{"compound": "interstitial O at the coincidence interface of Si-terminated NiSi2(111) with O-terminated α-quartz SiO2(0001)", "system": "1 solute per 0.88 nm², 7:4 surface unit cell match, twist angle 19.1°, SiO2 strain 2.4% and 2.4%", "method": "RPBE", "remark": "not checked against measurements; an idealized interface, with no sites tried inside the SiO2; the partner has distorted; may depend strongly on the coverage", "E_seg,min (bulk interstitial reference in NiSi2, negative = bound) [eV]": -3.36}